Calculated properties

| formula | case | functional | remark | result |
|---|---|---|---|---|
| (101) face of alpha-cristobalite SiO2 carrying 4.9 hydroxyls per square nanometre as single silanols | Cl atom (in Cl3H2HfO3Zr; bonded to Zr; accepting an H bond from O; one of 3 alike) of the adsorbed product of the step Hf-O-H* + ZrCl4 → Hf-O-ZrCl3* + HCl (earlier: HfCl4 binds at O-H and loses Cl as HCl, then H2O replaces the grafted group's Cl with OH, releasing HCl (three times)), adsorbed at an areal density of 0.61/nm² | r2SCAN ΔSCF on r2SCAN+rVV10 geometries | not checked against measurements; the product may have lower forms | Cl 2p3/2 binding energy shift relative to Cl bonded to Zr in gas-phase ZrCl4 -1.41 eV; initial-state contribution to the chlorine 2p3/2 chemical shift from chlorine bonded to zirconium in ZrCl4 vapour -0.75 eV; electronic relaxation part of the chlorine 2p3/2 XPS shift, referenced to Cl attached to Zr in ZrCl4 vapour -0.66 eV |
| H/O/TiN(111) with a full O layer on the next-layer N sites and an H:O ratio of 1:3, H sitting on O | reaction Ru(tmm)(CO)3 → Ru(tmm)(CO)2* + CO (Ru(tmm)(CO)3 = tricarbonyl(trimethylenemethane)ruthenium), 0.93 nm² periodic slab model | rev-vdW-DF2//r2SCAN+rVV10 | not checked against measurements | reaction energy to the adsorbed products, relative to the separated reactants 0.46 eV; ΔE_rxn (separated reactants → separated products) 0.66 eV; by-product desorption energy 0.20 eV |
| free-standing (110) slab of polar orthorhombic (Pca21) Hf0.5Zr0.5O2 with 7 cation layers | adsorbate-free, polar along c, Hf and Zr ordered in alternate layers | r2SCAN+rVV10 | not checked against measurements | average cation Bader charge in cation layer 1 (counted from the surface with the higher vacuum level) 2.58 e; average cation Bader charge in cation layer 2 (counted from the surface with the higher vacuum level) 2.66 e; average cation Bader charge in cation layer 3 (counted from the surface with the higher vacuum level) 2.67 e; average cation Bader charge in cation layer 4 (counted from the surface with the higher vacuum level) 2.67 e; average cation Bader charge in cation layer 5 (counted from the surface with the higher vacuum level) 2.67 e; average cation Bader charge in cation layer 6 (counted from the surface with the higher vacuum level) 2.66 e |
| H interstitial in amorphous In-Ga-Zn-O (In:Ga:Zn = 3:2:1) | - | DD-PBE0 | a learned potential made the glass; not checked against measurements | σ_sites of the minimum single-hop proton hopping barrier to another O, q = +1 0.29 eV |